Calculated properties

Fm-3m BaSe(100) on P3221 SiO2(10-11), fit 2 by r2SCAN+rVV10 with HSE06 band edges -> valence offset (film less substrate) 2.90 eV, conduction offset (film less substrate) -2.29 eV
cubic GaN(100)/orthorhombic BiF3(010) interface by r2SCAN+rVV10 with HSE06 band edges -> valence offset (film less substrate) 1.42 eV